First-principles data

At the DFT-r2SCAN level, CaMg2Au2Ga2 (R-3m) shows a DOS at EF with SOC of 0.36 per eV per atom.
At the r²SCAN + SOC level, diammonium squarate ((NH4)2C4O4) (C2/m) shows a spin splitting ΔEVB of 0.00 meV, a valence-band spin-splitting constant of 0.00 eV Å, a spin-orbit-induced spin splitting in the conduction band of 0.00 meV and a spin-splitting parameter α of the conduction band of 0.00 eV Å.
According to r²SCAN+U, A-site-ordered perovskite SmCu3Mn4O12 has a number of electrons in occupied 2p states per O atom of 5.0 and an occupied O 2p band center relative to the Fermi level of -4.17 eV.
At the DFT-HSE06 level, PmSI (R-3m) (remark: 4f levels left out) shows a calculated min. direct gap of 3.60 eV, a calculated Eg^SOC of 3.18 eV and a calculated min. direct gap (incl. SOC) of 3.50 eV.
At the DFT-r2SCAN level, NaNb3Cl8 (R-3m) shows a calculated min. direct gap of 1.10 eV.
At the DFT-r2SCAN level, DyPtGe2 (Immm) shows an orbital-resolved DOS at EF for Dy 5d (eV⁻¹ per Dy atom) of 0.38, an orbital-resolved DOS at EF for Pt 5d (eV⁻¹ per Pt atom) of 0.15, an orbital-resolved DOS at EF for Ge 4s (eV⁻¹ per Ge atom) of 0.029 and an orbital-resolved DOS at EF for Ge 4p (eV⁻¹ per Ge atom) of 0.19.
According to DFT-r2SCAN, VCu2Zn3 (P4/mmm) has an orbital-resolved DOS at EF for V 3d (eV⁻¹ per V atom) of 0.48, an orbital-resolved DOS at EF for Cu 3d (eV⁻¹ per Cu atom) of 0.053 and an orbital-resolved DOS at EF for Zn 3d (eV⁻¹ per Zn atom) of 0.006.
According to DFT-r2SCAN, CaCuGa2 (Cmcm) has an orbital-resolved DOS at EF for Ca 3d (eV⁻¹ per Ca atom) of 0.29, an orbital-resolved DOS at EF for Cu 3d (eV⁻¹ per Cu atom) of 0.069, an orbital-resolved DOS at EF for Ga 4s (eV⁻¹ per Ga atom) of 0.048 and an orbital-resolved DOS at EF for Ga 4p (eV⁻¹ per Ga atom) of 0.28.